Simulation summary

compound  space group  method  result
double perovskite ReBa₂NaO₆  -  DD-r2SCANH with spin-orbit coupling  DD-r2SCANH minimum direct gap minus fundamental gap 0.05 eV
ScPtZn  Cmcm  r2SCAN meta-GGA  net magnetic moment μ 0.00 μ_B/atom